Computed values

We ran HSE06 hybrid DFT on the O 1s XPS peak of ordered PbZr0.5Ti0.5O3 in R3m, no. 160 and found that its binding energy from the valence band top is 526.71 eV.

We ran HSE06 hybrid DFT on the Cu 2p3/2 core level of BaCu2SnS4 in P3121 and found that its binding energy from the valence band top is 929.48 eV.

We ran r²SCAN+U on the Mn 2p3/2 XPS peak of BiMnVO5 in P-1, no. 2 and found that its binding energy from the valence band top is 642.22 eV.

We ran r2SCAN meta-GGA on the O 1s core level of rhombohedral BaTiO3 in R3m (reference: IrO2, in space group 136) and found that its binding energy from the valence band top is 527.58 eV, its binding energy shift is -2.42 eV, its initial state part of the shift is -3.53 eV and its screening part of the shift is 1.11 eV.

We ran r2SCAN meta-GGA on the Zr 3d core level of Ba4Zr3TiO12 in I4mm (reference: zirconium, in space group 194) and found that its binding energy from the valence band top is 179.23 eV, its binding energy shift is 0.43 eV, its initial state part of the shift is -1.75 eV and its screening part of the shift is 2.18 eV.

When the O 1s XPS peak of MgVO3 in Cmcm, no. 63 (reference: IrO2, in space group 136) is calculated with r2SCAN meta-GGA, the binding energy from the valence band top is 530.37 eV, the binding energy shift is 0.37 eV, the initial state part of the shift is -1.33 eV and the screening part of the shift is 1.70 eV.

When the O 1s XPS peak of M2-phase vanadium dioxide is calculated with r²SCAN+U, the binding energy from the valence band top is 528.71 eV.

We ran r²SCAN+U on the As 3d5/2 XPS peak of β-chromium(III) arsenate and found that its binding energy from the valence band top is 43.91 eV.

We ran r2SCAN meta-GGA on the Mo 3d XPS peak of β′-molybdenum(VI) oxide in P2_1/c, no. 14 (reference: molybdenum, in space group 229) and found that its binding energy from the valence band top is 230.13 eV, its binding energy shift is 2.23 eV, its initial state part of the shift is 0.69 eV and its screening part of the shift is 1.54 eV.

When the O 1s XPS peak of vanadium(V) oxide (V2O5) in C2/m, no. 12 is calculated with HSE06 hybrid DFT, the binding energy from the valence band top is 526.59 eV.

We ran HSE06 hybrid DFT on the La 3d5/2 XPS peak of LaY7O12 in C2/c, no. 15 and found that its binding energy from the valence band top is 826.28 eV.

We ran HSE06 hybrid DFT on the O 1s XPS peak of bismuth oxyselenide (Bi2O2Se) in I4/mmm, no. 139 and found that its binding energy from the valence band top is 528.05 eV.